Computed values

At the r2SCAN+rVV10//rev-vdW-DF2 level, the reaction Si3H8* + I* → SiH3SiH2SiH2* + HI* on Mo/Si-terminated tetragonal MoSi2(110) (remark: not checked against measurements; an adsorbate has partly split; a bond is so stretched that an adsorbate may be little more than its pieces) shows a reaction energy (each species adsorbed separately) of 1.05 eV.

At the rev-vdW-DF2//r2SCAN+rVV10 level, the etch step (*N)2(*NH)SiCl + HF(g) → (*N)2SiClF + *NH2 (HF breaking the Si-N back bond (to *NH)) on β-Si3N4(0001) with 6.0 Cl and 6.0 NH per nm² (1.50 nm² cell) (remark: not checked against measurements; other bonds change too) shows a reaction energy (from the separated reactants to the product, at the best site found) of 1.24 eV.

At the optB88-vdW//rev-vdW-DF2 level, the elementary step AlF2* → AlF* + F* on D0₂₃-type ZrAl3(110) with Al termination (remark: this method puts whole depositions too far uphill) shows a reaction energy (each species adsorbed separately) of 0.37 eV.

According to optB88-vdW//rev-vdW-DF2, H2O* dissociation to OH* + H* on (CH3)3CN/Mo(321) with 3.0 (CH3)3CN species/nm² (1.67 nm² cell) (remark: not checked against measurements; the layer rearranges into a lower form than its reference; the layer has a lower arrangement that the search missed; the search may have missed a lower arrangement of the layer) has a reaction energy (each species adsorbed separately) of -1.76 eV.

According to RPBE//rev-vdW-DF2, the surface reaction C2H4* → CH2CH* + H* over θ-CuAl2(101) (Al/Cu termination) (remark: not checked against measurements) has a reaction energy (each species adsorbed separately) of -0.04 eV.

At the r2SCAN+rVV10 level, the etch step (*O)3SiF + ClF3(g) → (*O)2SiF2 + *OClF2 (ClF3 breaking the Si-O back bond) on amorphous SiO2 with a surface OH concentration of 4.1 × 10¹⁴ cm⁻² (at the Si that starts bonded to F at 1.59, O at 1.60, O at 1.61 and O at 1.63 Å, whose 1.63 Å bond breaks, 1.45 nm² cell) (remark: not checked against measurements; one patch of a glass that a learned potential made; one site of one small amorphous model; the reference surface relaxed to a lower form; the surface is metastable, as it has a lower form) shows a reaction energy (from the separated reactants to the product, at the best site found) of -2.26 eV.

According to rev-vdW-DF2//r2SCAN+rVV10, the etch step *GaF2 + HF(g) → *GaF2-F + H (on 1 N) (HF splitting its H-F bond) on 3/4-ML F-covered GaN(0001) (ML = one F per top Ga) (1.05 nm² cell) (remark: not checked against measurements; other bonds change too; the polar slab has an unscreened field; the product isn't quite the equation's) has a reaction energy (from the separated reactants to the product) of -0.10 eV.

At the r2SCAN+rVV10 level, the reaction GaCl2* + H* → GaCl* + HCl(g) (elimination from an adsorbed fragment; the group's Cl leaves with the other site's H) at two bonded surface atoms (Al-H and N-GaCl2) on otherwise clean AlN(10-10) (1.23 nm² cell) (remark: not checked against measurements; the surface rearranged as it relaxed) shows a reaction energy (to the separated products) of 1.22 eV.

At the r2SCAN+rVV10//rev-vdW-DF2 level, the reaction SiCl* → Cl* + Si* on Si-terminated TaSi2(10-12) precovered with 11.8 Si per nm² (1.53 nm² cell) (remark: not checked against measurements; the surface itself rearranges; the layer rearranges into a higher form than its reference, and a lower one may exist) shows a reaction energy (each species adsorbed separately) of -0.30 eV.

At the r2SCAN+rVV10//rev-vdW-DF2 level, the elementary step BHOC(CH3)(CHC(CH3)(O))* → BOC(CH3)(CHC(CH3)(O))* + H* over the Rh(100) slab (remark: not checked against measurements; a bond is so stretched that an adsorbate may be little more than its pieces) shows a reaction energy (each species adsorbed separately) of -0.88 eV.

At the r2SCAN+rVV10//rev-vdW-DF2 level, the reaction Ru(dmbd)(CO)3* + O* → Ru(CH3C(CH)C(CH2)CH3)(CO)3* + OH* on Ru(10-15) (dmbd: 2,3-dimethylbutadiene) (remark: this method puts whole depositions too far uphill) shows a reaction energy (each species adsorbed separately) of -0.28 eV.

At the r2SCAN+rVV10//rev-vdW-DF2 level, dissociation of adsorbed CoCl2 into CoCl* and Cl* on the Co/Si-terminated (100) surface of CoSi at a Cl precoverage of 8.5 nm⁻² (1.17 nm² cell) (remark: this method puts whole depositions too far uphill; the surface itself rearranges; the energy of spin polarization is rev-vdW-DF2's; the layer rearranges into a higher form than its reference, and a lower one may exist; an adsorbed state may be short-lived; the products may have a lower form, or attract; the slab's lower magnetic state isn't used; may be off by tenths of an eV, from the treatment of spin) shows a reaction energy (each species adsorbed separately) of 0.67 eV.

According to r2SCAN+rVV10//rev-vdW-DF2, Al–Cl bond scission on Al-terminated Ni2Al3(10-11) (*Al(N(CH3)2)Cl2 → *Al(N(CH3)2)Cl + *Cl) (remark: this method puts whole depositions too far uphill) has a reaction energy (each species adsorbed separately) of -0.01 eV.

At the rev-vdW-DF2 level, Al(CH3)3F(ads) → Al(CH3)2F(ads) + CH3(ads) on mixed-terminated (Al/Ru) RuAl(110) (remark: this method puts whole depositions too far uphill; a bond is so stretched that an adsorbate may be little more than its pieces) shows a reaction energy (each species adsorbed separately) of -1.06 eV.

According to optB88-vdW//rev-vdW-DF2, the reaction HfHCp(NH)Cl* → HfH(NH)Cl* + (Cp)* on Hf/N-terminated HfN(100) (remark: this method puts whole depositions too far uphill) has a reaction energy (each species adsorbed separately) of 0.40 eV.

According to r2SCAN+rVV10//rev-vdW-DF2, CH2C(O)CHCO* dissociation into CH2C(CH)O* and CO* on Pt(111) (remark: not checked against measurements) has a reaction energy (each species adsorbed separately) of -0.47 eV.

According to r2SCAN+rVV10, the ligand transfer F* + CH3COCl → Cl* + CH3COF, which hands Cl to a top Al atom (originally bonded to 3 O and 3 F) on fluorinated α-Al2O3(0001), with 15.3 F per nm² (1.37 nm² cell) (remark: not checked against measurements; a surface atom is also pulled from its site; the product has a lower form) has a reaction energy (from the separated reactants to the separated products) of 2.70 eV and a desorption energy of the gaseous product of 0.55 eV.

According to rev-vdW-DF2, chlorine transfer to the surface (NiCl2* → NiCl* + Cl*) on Si-terminated NiSi2(111) with an initial Si adatom density of 15.6 nm⁻² (1.15 nm² cell) (remark: this method puts whole depositions too far uphill; an adsorbed state may be short-lived; it may split as it lands) has a reaction energy (each species adsorbed separately) of -0.39 eV.

According to RPBE//r2SCAN+rVV10, the reaction O-H* + O-Ti(OiPr)3* → (O)2Ti(OiPr)2* + iPrOH (later ligand exchange; following O-H* + Ti(OiPr)4 → O-Ti(OiPr)3* + iPrOH; the grafted Ti is bonded to two O and one OH of the surface) on hydroxylated monoclinic HfO2(001), with 7.6 bridging OH per nm² (1.06 nm² cell) (remark: not checked against measurements) has a reaction energy (to the separated products) of 0.30 eV, a reaction energy (to the separated products, at the best site found) of -0.17 eV, a reaction energy (to the adsorbed products, before desorption) of 0.45 eV and a desorption energy of the gaseous product of -0.15 eV.

At the optB88-vdW//rev-vdW-DF2 level, the surface reaction H2* + Cl* ⟶ HCl* + H* over mixed Ni–Si-terminated NiSi(111) with 6.9 nm⁻² of preadsorbed Cl (1.16 nm² cell) (remark: not checked against measurements; the layer rearranges into a higher form than its reference, and a lower one may exist) shows a reaction energy (each species adsorbed separately) of 0.57 eV.

According to HSE06-D3(BJ)//r2SCAN+rVV10, the ligand transfer Cl* + Hdmae → dmae* + HCl (dmae = 2-dimethylaminoethoxide), which hands dmae to a top Ni atom (originally bonded to 5 Cl) on NiCl2 surface with (10-14) orientation (1.44 nm² cell) (remark: not checked against measurements; the product has a lower form) has a reaction energy (from the separated reactants to the separated products) of -0.20 eV and a desorption energy of the gaseous product of 0.35 eV.

At the RPBE//rev-vdW-DF2 level, H2O2* → 2 OH* on Cp-precovered Ir(111) (1.9 Cp/nm²) (1.61 nm² cell) (remark: not checked against measurements; the layer has a lower arrangement that the search missed) shows a reaction energy (each species adsorbed separately) of -2.39 eV.

At the rev-vdW-DF2//r2SCAN+rVV10 level, the reaction H* + H* → H2(g) (recombinative desorption) at two top atoms that face each other across a trough (Ge-H and Sn-H) on Ge(110)-H surface (1.36 nm² cell) (remark: not checked against measurements) shows a reaction energy (to the separated products) of 0.85 eV, a reaction energy (to the adsorbed products, before desorption) of 0.81 eV and a desorption energy of the gaseous product of 0.04 eV.

At the r2SCAN+rVV10//rev-vdW-DF2 level, the cyclo[C(CHCH2)CHCHCHCH](a) → cyclo[C(CHCH2)CCHCHCH](a) + H(a) step on a NiAl(100) slab with Al termination (remark: not checked against measurements) shows a reaction energy (each species adsorbed separately) of 0.39 eV.